First-principles data

Crystal, Symmetry, System, Functional, Remark, Result
Mn3Fe4, R3, "Ru-for-Fe substitution (site 2 of 2), 1/20 substitution", rMS-RPBEl, -, DOS near EF (about ±0.4 eV) 1.166 states/eV per atom; spin polarisation near the Fermi level -29.24 %; net spin magnetic moment per cell 103 Bohr magnetons; max. atomic spin moment ms 3.505 Bohr magnetons
Ca3YAl8, P3m1, "Sc-for-Ca substitution (next to 12 Al and 4 Ca), 1/9 substitution", DFT-PBEsol, -, DOS near EF (about ±0.4 eV) 0.542 states/eV per atom
Hf3ZrO, P1, "neutral missing Zr atom (12-fold site), supercell size: 30 atoms", DFT-PBEsol, -, DOS near EF (about ±0.4 eV) 0.657 states/eV per atom
Zr4ZnC2Bi, P-6m2, "neutral missing C atom, supercell size: 32 atoms", r²SCAN+D3(BJ)-ATM, -, DOS near EF (about ±0.4 eV) 0.541 states/eV per atom
D024 ZrPt3, -, -, HISS, -, DOS near EF (about ±0.4 eV) 0.102 states/eV per atom
Ti2Sn3SSe9, P1, "neutral S antisite on the Se site (site 8 of 9), supercell size: 30 atoms", HSE06+D3(BJ), -, DOS near EF (about ±0.4 eV) 0.184 states/eV per atom
VIrRh2, P4/mmm, "neutral C at an interstitial site, supercell size: 32 atoms", DFT-r2SCAN, -, DOS near EF (about ±0.4 eV) 0.653 states/eV per atom
CrFe4Ir, F-43m, "neutral missing Cr atom, supercell size: 24 atoms", DFT-r2SCAN, "doubtful: the cells may be in different spin or electronic states, so their differences needn't come from the stated change", DOS near EF (about ±0.4 eV) 1.205 states/eV per atom; spin polarisation near the Fermi level 16.58 %; net spin magnetic moment per cell 46.06 Bohr magnetons; max. atomic spin moment ms 2.590 Bohr magnetons